Simulation summary

Task: estimate the r²SCAN result for Y2CP (P1).
Answer: dNN(C–C) 1.40 Å, Y–C nearest-neighbor distance 2.35 Å and Y–P nearest-neighbor distance 2.70 Å

Q: What does r²SCAN give for SrCaN4 (C2)?
A: The dNN(N–N) is 1.24 Å, the Ca–N nearest-neighbor distance is 2.33 Å and the Sr–N nearest-neighbor distance is 2.46 Å.

Task: estimate the r²SCAN result for Ta₄InGaC₂ (P6̄m2).
Answer: Ta–C nearest-neighbor distance 2.18 Å, Ta–Ga nearest-neighbor distance 2.80 Å and Ta–In nearest-neighbor distance 3.02 Å

Q: What does r2SCAN+rVV10 give for YS₂Cl₂ (P1̄)?
A: The dNN(S–S) is 1.99 Å and the Y–Cl nearest-neighbor distance is 2.62 Å.